Computed values

[LAK on r²SCAN geometries] amorphous InGaZnO4 of low density (5.53 g/cm³), In atom (neighbours O at 2.13, 2.14, 2.18, 2.23, 2.24 and 2.26 Å; nearest metal Ga at 3.04 Å; 4.94 Å from the defect) at an O vacancy (charge +1; the missing O was bonded to 2 In and 1 Ga; nearest metals Ga at 1.8 Å, In at 2.4 Å, In at 3.0 Å, Zn at 3.1 Å and In at 3.4 Å) (remark: not checked against measurements; a learned potential made the glass; it may ionize in a larger cell; the isotropic part lacks core polarization; this form is never the stable one in HSE06): isotropic hyperfine constant A_iso of ¹¹⁵In = 120 MHz, ¹¹⁵In hyperfine interaction along the principal axis of weakest coupling = 116 MHz, intermediate-magnitude principal value of the ¹¹⁵In hyperfine tensor = 117 MHz, ¹¹⁵In A-tensor principal value (largest by absolute value) = 127 MHz